Computed values

When the (001) Bi2In4Ba surface in No. 136 (film 8.0 angstroms in thickness) is calculated with DFT (PBEsol), the specific surface energy is 0.34 J/m².
We ran r2SCAN+SOC on the (11-20) surface of BaPt3 in R-3m (4.5 Å film) (remark: doubtful: it includes the strain energy of another functional's geometry) and found that its specific surface energy is 1.38 J/m².
When the (100) AlGaAu2Ca surface in No. 129 (film 8.6 angstroms in thickness) is calculated with optPBE-vdW (remark: doubtful: it includes the strain energy of another functional's geometry), the specific surface energy is 0.92 J/m².
We ran r2SCAN+D3(BJ) on the (10-10) tin arsenide surface in No. 194 (film 3.4 angstroms in thickness) and found that its specific surface energy is 0.72 J/m².
We ran DFT (PBEsol) on the (100) surface of alpha-V2O5 in Pmmn (7.1 Å film) and found that its specific surface energy is 0.46 J/m².
When the (100) NiCs2Br5 surface in No. 107 (film 11.3 angstroms in thickness) is calculated with vdW-DF-C09 (remark: doubtful: it includes the strain energy of another functional's geometry), the specific surface energy is 0.26 J/m².
We ran DFT-LDA on the (100) matlockite-type BaFI surface in No. 129 (film 13.8 angstroms in thickness) (remark: doubtful: it includes the strain energy of another functional's geometry) and found that its specific surface energy is 0.46 J/m².
We ran MACE-MPA-0 (machine-learned potential) on the (11-20) AlMo2C surface in No. 160 (film 7.5 angstroms in thickness) and found that its specific surface energy is 2.50 J/m².
When the (100) InCu2Sc2 surface in No. 127 (film 7.1 angstroms in thickness) is calculated with r2SCAN+D3(BJ)+SOC, the specific surface energy is 1.90 J/m².
We ran optPBE-vdW on the (001) Ag4Au4Pd surface in No. 139 (film 4.0 angstroms in thickness) (remark: doubtful: it includes the strain energy of another functional's geometry) and found that its specific surface energy is 1.11 J/m².
When the (100) ZnRh2Ta surface in No. 139 (film 4.1 angstroms in thickness) is calculated with r2SCAN+SOC, the specific surface energy is 2.34 J/m².
We ran r2SCAN+rVV10 on the (100) CoTa2 surface in No. 140 (film 6.1 angstroms in thickness) and found that its specific surface energy is 3.49 J/m².
When the (110) surface of Ir8Pd in I4/mmm (11.5 Å film) is calculated with MS1 (remark: doubtful: it includes the strain energy of another functional's geometry), the specific surface energy is 3.46 J/m².
We ran BLYP on the (101) InCo2Nb2 surface in No. 127 (film 8.4 angstroms in thickness) (remark: doubtful: it includes the strain energy of another functional's geometry) and found that its specific surface energy is 1.51 J/m².
When the (110) surface of Sc5PtAu4 in P4/mmm (9.4 Å film) is calculated with hybrid DFT (HSE06) (remark: doubtful: it includes the strain energy of another functional's geometry), the specific surface energy is 1.22 J/m².
We ran DFT-LDA on the (010) Sn3CuNi3 surface in No. 8 (film 10.1 angstroms in thickness) (remark: doubtful: it includes the strain energy of another functional's geometry) and found that its specific surface energy is 1.35 J/m².